Simulation summary

crystal, symmetry, case, method, remark, result
(010) CdBeS2 surface, "Pmc21, No. 26", "outermost layer Cd, subsurface S", r2SCAN, -, computed gap at face 2.70 eV
3C-carborundum, -, "vacancy-mediated S diffusion on the Si sublattice, +1 charge state, unpaired electrons: 1", HSE06, -, migration barrier (in all three dimensions) 6.13 eV; top of the highest hop in which the guest moves 1.81 eV
(010) YWO4 surface, "Cmmm, No. 65", "outermost layer O, subsurface YWO2", r²SCAN+U, -, surface energy 0.9 J/m2
IrAs0.75P2.25, Im-3, random alloy, r2SCAN, -, mean nearest neighbour distances (Ir–As) 2.43 Å; mean nearest neighbour distances (Ir–P) 2.36 Å; mean nearest neighbour distances (As–As) 2.44 Å; mean nearest neighbour distances (As–P) 2.38 Å; mean nearest neighbour distances (P–P) 2.32 Å
(10-14) SrZr4(AsO4)6 surface, "R-3, No. 148", "outermost layer O, subsurface Zr2O2", r2SCAN, -, surface energy 1.0 J/m2
potassium metatitanate, "Cmcm, No. 63", interstitial K (K_i), r²SCAN with HSE06 band edges, further charges may be stable, transition level above valence band (+1/0) 4.25 eV; transition level below conduction band (+1/0) 0.95 eV
Ca5Ge3O11, P-1, "(001) surface, ending in half a plane of Ca over O and, on the other side, ending in 2 O over Ca, half a plane of Ca and Ge", r2SCAN, -, mean surface energy 1.10 J/m²; filled surface states above valence top 0.50 eV; mean tensile surface stress averaged over directions 0.4 N/m
(100) MnCoGa2 surface, "P4/mmm, No. 123", "outermost layer a half layer of Ga, subsurface MnCo", r2SCAN, -, tensile surface stress averaged over directions 0.9 N/m
hafnium zirconate, "Pc, No. 7", "substitutional Al on the Hf site paired with substitutional Sr on the Hf site (Al_Hf–Sr_Hf), modeled as an ordered alloy", HSE06, -, net spin moment (charge -3) 0 μB
In2TeS2, "I41md, No. 109", "neutral vacant Te site (Va_Te), Te-rich", r²SCAN+rVV10, -, formation energy 1.6 eV
(101) Ti2Ni2GaSb surface, "I-42d, No. 122", "outermost layer TiSb, subsurface Ni and TiGa, from the bulk band edges", r2SCAN, -, electron affinity 4.0 eV
Y5ScN6, "C2/m, No. 12", "substitutional C on the N site (C_N), lattice site 8j, frac. coords. 0.24 0.34 0.75, grown under conditions where the defect forms most readily", r²SCAN with HSE06 band edges, -, formation energy with Fermi level at valence band top (charge +3) 0.18 eV; formation energy with Fermi level at valence band top (charge +2) 1.08 eV; formation energy with Fermi level at valence band top (charge +1) 0.68 eV; formation energy with Fermi level at valence band top (charge 0) 1.10 eV; formation energy with Fermi level at valence band top (charge -1) 1.87 eV
monoclinic ZrO2, P21/c, C on O's site next to La on Zr's site, HSE06, the host may rearrange around C_O–La_Zr(+5); C_O–La_Zr(+5) may not be converged; C_O(+6) may not be converged; the host may rearrange around La_Zr(+2), binding energy (positive if they attract) (Fermi level at the host's own trapped hole's level) 0.79 eV
(13-1) AgBS2 surface, "C2/c, No. 15", "outermost layer S, subsurface B", r²SCAN+rVV10, -, outer atoms move out from slab middle (S) -0.06 Å
Ba5P2O2, "Ima2, No. 46", "vacant O site (Va_O), 4a site at (0, 0, 0.4)", r²SCAN+rVV10 with HSE06 band edges, -, emission width at 300 K (electron capture at charge +2) 0.35 eV
hollandite-type KCr4O8, -, -, r2SCAN, -, site moments (Cr) 1.94 μB
(LuxDy1−x)2O3 (x = 0.25), "Ia-3, No. 206", configurationally random alloy, HSE06, 4f levels left out, computed band gap 5.4 eV
barium disulfate, "P-1, No. 2", "substitutional N on the O site (N_O), 2i site at (0.17, 0.52, 0.83)", r²SCAN with HSE06 band edges, -, zero phonon line (electron capture at charge 0) 4.51 eV; relaxation energy (electron capture at charge 0) 1.59 eV; mean phonon energy (electron capture at charge 0) 85 meV; classical barrier to nonradiative capture (electron capture at charge 0) 1.34 eV; emission peak if radiative (electron capture at charge 0) 2.92 eV; emission width at 300 K (electron capture at charge 0) 0.90 eV
Hf3Ni4Bi4, I-42m, "C on Bi's site, site 4e at 0 0 0.27", r²SCAN with HSE06 band edges, -, transition level above valence band (+1/0) 0.29 eV; transition level below conduction band (+1/0) 0.27 eV
(101) Ba4P2O surface, "I4/mmm, No. 139", "outermost layer Ba, subsurface P, from the bulk band edges", HSE06, -, ionization potential 2.3 eV
MgSc2S4, Fd-3m, Co on Mg's site, r²SCAN with HSE06 band edges, -, transition level above valence band (+1/0) 0.32 eV; transition level below conduction band (+1/0) 2.31 eV; transition level above valence band (0/-1) 2.33 eV; transition level below conduction band (0/-1) 0.30 eV
Cu2InAlSe4, "I-42m, No. 121", small hole polaron, r2SCAN, no self-trapped carrier was found, trapping energy 0.00 eV
AgCuHgGeS4, "I-4, No. 82", "substitutional Li on the Hg site (Li_Hg), in the growth regime where the defect forms most readily", r²SCAN with HSE06 band edges, -, formation energy with Fermi level in mid gap 0.40 eV
RhGeTe3, "R-3, No. 148", substitutional Sb on the Te site (Sb_Te), r²SCAN+rVV10 with HSE06 band edges, -, transition level above valence band (0/-1) 0.08 eV; transition level below conduction band (0/-1) 0.52 eV